Formula	Symmetry	System	lab value	Functional	Result
SnPdPr	Pnma, No. 62	-	-	PBE	volumetric mass density 8.37 g/cc; Fermi-level density of states 0.73 per eV per atom
GaTi	Cmcm, No. 63	-	-	PBEsol	volumetric mass density 6.26 g/cc; Fermi-level density of states 0.74 per eV per atom
NiCaSb	P2_13, No. 198	-	-	r²SCAN	volumetric mass density 5.28 g/cc; energy relative to competing phases 115 meV/atom; atomisation energy per atom 3.73 eV/atom; Fermi-level density of states 0.25 per eV per atom
CoFe5P3	Ama2, No. 40	-	-	r²SCAN	volumetric mass density 7.31 g/cc; energy relative to competing phases 13 meV/atom; atomisation energy per atom 4.59 eV/atom; Fermi-level density of states 0.39 per eV per atom
Mn3Ga2O8	C2/m	-	-	r²SCAN	volumetric mass density 4.88 g/cc; energy relative to competing phases 17 meV/atom; atomisation energy per atom 4.98 eV/atom
CuNi2H4P2O10	P2_1/c, No. 14	-	-	r²SCAN	volumetric mass density 3.77 g/cc; energy relative to competing phases 9 meV/atom; atomisation energy per atom 4.62 eV/atom
Ge2Te3	F222, No. 22	-	-	r²SCAN+rVV10	volumetric mass density 5.18 g/cc; energy relative to competing phases 26 meV/atom; atomisation energy per atom 3.16 eV/atom
trigonal V2ErK3O8	-	-	-	r²SCAN+rVV10	volumetric mass density 3.87 g/cc; energy relative to competing phases -30 meV/atom
RhSn	P63/mmc	-	-	r²SCAN	volumetric mass density 9.66 g/cc; energy relative to competing phases 10 meV/atom; atomisation energy per atom 4.83 eV/atom; Fermi-level density of states 0.36 per eV per atom
Y2CoAlO6	P21/m	-	-	PBE	volumetric mass density 5.71 g/cc; energy relative to competing phases 31 meV/atom; atomisation energy per atom 6.34 eV/atom
Mn5Ir3N	P4/mmm	-	-	r²SCAN	volumetric mass density 12.61 g/cc; energy relative to competing phases 38 meV/atom; atomisation energy per atom 5.15 eV/atom; Fermi-level density of states 0.66 per eV per atom
CrBrCl	Cm	-	-	r²SCAN+rVV10	volumetric mass density 3.79 g/cc; atomisation energy per atom 3.39 eV/atom
BiIrZr	F-43m, No. 216	-	-	r²SCAN+D4	volumetric mass density 12.32 g/cc; energy relative to competing phases -145 meV/atom
Gd4N2S3	C2/m, No. 12	-	-	r²SCAN	volumetric mass density 6.34 g/cc; energy relative to competing phases -30 meV/atom; atomisation energy per atom 6.00 eV/atom
HgCaO2	R-3m, No. 166	-	-	r²SCAN	volumetric mass density 6.57 g/cc; energy relative to competing phases -111 meV/atom
Ca3Li4Si2N6	P-1, No. 2	-	-	r²SCAN	volumetric mass density 2.88 g/cc; atomisation energy per atom 4.52 eV/atom
CrI2	P6_3/mcm, No. 193	-	CrI2 (monoclinic, C2/m): density = 5.196 g/cm³; CrI2 (phase not stated): cohesive energy = 2.65 eV per atom (heats of formation)	r²SCAN+rVV10	volumetric mass density 5.39 g/cc; energy relative to competing phases 209 meV/atom; atomisation energy per atom 2.60 eV/atom; Fermi-level density of states 0.55 per eV per atom
MnNaK2Br6	P2_1/c, No. 14	-	-	r²SCAN+U	volumetric mass density 3.44 g/cc; energy relative to competing phases 46 meV/atom
Mn3ZnBi4	P63/mmc	-	-	r²SCAN+rVV10	volumetric mass density 9.44 g/cc; atomisation energy per atom 2.77 eV/atom; Fermi-level density of states 0.309 per eV per atom
ThCs2F6	P-3m1, No. 164	-	-	r²SCAN	volumetric mass density 5.25 g/cc; atomisation energy per atom 5.19 eV/atom
RbTaP2O8	R-3, No. 148	-	-	r²SCAN	volumetric mass density 4.07 g/cc; atomisation energy per atom 5.85 eV/atom
(H3O)H3SCl2	Pm	-	-	r²SCAN+D4	volumetric mass density 1.63 g/cc
IrUSi	Pnma, No. 62	-	-	r²SCAN	volumetric mass density 13.84 g/cc; atomisation energy per atom 6.60 eV/atom; Fermi-level density of states 0.45 per eV per atom
AuTlS2	P4/mbm, No. 127	-	-	r²SCAN	volumetric mass density 7.67 g/cc; energy relative to competing phases 12 meV/atom; atomisation energy per atom 3.10 eV/atom
K10I9	C2/m, No. 12	-	-	r²SCAN+rVV10	volumetric mass density 2.98 g/cc; energy relative to competing phases 23 meV/atom; atomisation energy per atom 2.76 eV/atom
BaB2C2	I4/mcm, No. 140	spin polarization neglected	-	r²SCAN	volumetric mass density 4.57 g/cc; atomisation energy per atom 6.23 eV/atom
IrSI	F-43m, No. 216	-	-	r²SCAN+D3	volumetric mass density 7.67 g/cc
K4ScCr2F12	Fdd2	-	-	r²SCAN+U	volumetric mass density 3.11 g/cc
La2Pd2Pb	P4/mbm	-	-	PBE	volumetric mass density 9.02 g/cc; energy relative to competing phases -51 meV/atom; atomisation energy per atom 4.60 eV/atom; Fermi-level density of states 0.59 per eV per atom
β-GaO(OH)	Pmn21	-	GaO(OH) (orthorhombic, Pnma): density = 5.2 g/cm³	r²SCAN+D4	volumetric mass density 5.47 g/cc; energy relative to competing phases 11 meV/atom
Ra2SrWO6	I4/m	-	-	PBEsol	volumetric mass density 8.48 g/cc
Mo2Cu2KCl9	P1, No. 1	-	-	r²SCAN	volumetric mass density 3.15 g/cc; energy relative to competing phases 59 meV/atom; atomisation energy per atom 3.39 eV/atom